## Cs₄TlIn₃I₈ (P-3m1, No. 164)
DFT (PBEsol) results
remark: doubtful: it includes the strain energy of another functional's geometry
energy of mixing from CsTlI2 and CsInI2 in the P-3m1 structure: 0.069 meV/atom